Computed values

With MACE-MPA-0+D3(BJ) (machine-learned potential), we obtain for KNaBiNbO6 (F-43m) (remark: doubtful: the cell and its end members may not have kept one structure) a K2BiNbO6–Na2BiNbO6 mixing energy (Fm-3m endmembers as reference) of 2.853 meV atom⁻¹.